Ir2PtSn3 (P63/mcm), interstitial H; r2SCAN; binding energy of one added H atom -0.50 eV; volume that one added H atom takes up 4.0 Å³; change of the cell's net moment with one H atom added 0.00 μB
SnAl7Cu24 (I4/mmm), (0 0 1) face; r2SCAN; surface energy 1.59 J/m2
Zr2GeAs (Cmcm); r2SCAN; shear modulus 58 GPa; Young's modulus 151 GPa
CuScRb2P2 (P-4m2); r2SCAN+rVV10; volume 24.6 Å³/atom
Al4Tl8Si2Te3Se11 (P1); r2SCAN+rVV10; magnetic moment 0.00 μB/atom
Zr3HfC4 (P-6m2); r2SCAN; formation energy -0.88 eV/atom
PtGe2Te2I2Cl2 (P-3m1); HSE06; calculated band gap 1.12 eV
B2Te3O12 (R-3m); HSE06; volume 15.9 Å³/atom